Computed values

1. BaPbHf<sub>2</sub>O<sub>6</sub> [Imm2, No. 44]: PET-OMAD-S (machine-learned potential) average volume per atom 14.2 Å³/atom
2. ScAlN<sub>2</sub> [R-3m, No. 166], -2.4% strain applied along the [11-20] axis: r²SCAN unit-cell parameter c 14.82 angstrom, crystal density 4.270 g/cc, mean nearest-neighbour distance 2.085 angstrom, shortest center-to-vertex distance in the Al coordination polyhedron 2.051 angstrom, first-shell Al bond distance (max.) 2.124 angstrom, mean transverse strain ε<sub>trans</sub> 0.545 %